Calculated properties

* initially bare monoclinic HfO2(-111), then modified (O replaced by S: 6.9 per nm²), recoil ejection of Hf from the surface, kick along the outward normal to the Hf atom, which has 5 Hf-S bonds to the surface and lies 1.21 Å below the highest atom, 1.31 nm² cell at 0 K, one trajectory after a recoil of 16.09 eV: r²SCAN molecular dynamics gain in potential energy (at 109.37 fs) 9.42 eV, gain in potential energy (at 133.37 fs) 11.56 eV, gain in potential energy (at 232.68 fs) 12.85 eV
* Si(100)-(2×1), with one Cl on each dimer atom, one impact of a neutral 25 eV Kr atom, incident along the normal, aimed at a point 0.1 Å from the highest Si atom, on a line that passes 0.75 Å from Cl 1.9 Å above the top and 0.10 Å from Si at the top, slab at 0 K, depths below the host's highest atom, negative above it: r²SCAN molecular dynamics (remark: one trajectory, not a mean) gain in potential energy (at 491.4 fs) 13.07 eV, gain in potential energy (at 617.4 fs) 10.20 eV
* Cu(100), with half a layer of Cl in fourfold hollows (c(2×2)), recoil ejection of Cu from the surface, kick along the outward normal to the Cu atom, which has 8 Cu-Cu and 2 Cu-Cl bonds to the surface and lies 1.66 Å below the highest atom, 1.01 nm² cell at 0 K, one trajectory after a recoil of 6.634 eV: r²SCAN molecular dynamics gain in potential energy (at 102.3 fs) 3.47 eV, gain in potential energy (at 126.29 fs) 3.48 eV, gain in potential energy (at 155.21 fs) 4.74 eV, gain in potential energy (at 181.21 fs) 4.86 eV